Simulation summary

GaF3(01-12), fivefold site, ligand transfer F* + SiHCl(CH3)2 → Cl* + SiHF(CH3)2, which hands Cl to a top Ga atom (originally bonded to 5 F), surface unit cell of 2.01 nm² by r²SCAN+rVV10 (remark: the ligand ends on another atom) => Cl-Ga distance in the product between the atoms that were meant to bond 3.86 Å